Simulation summary

According to r2SCAN+rVV10 on rescaled rev-vdW-DF2 geometries, Mo-substituted C54-TiSi<sub>2</sub>(131) (one Ti site, 4.6 Å below the Si/Ti-terminated surface) (a < b < c setting) (remark: the same calculation in rev-vdW-DF2 missed its lab check on pure metals) has a substitution energy of Mo for Ti relative to bulk Mo and bulk Ti of 0.18 eV.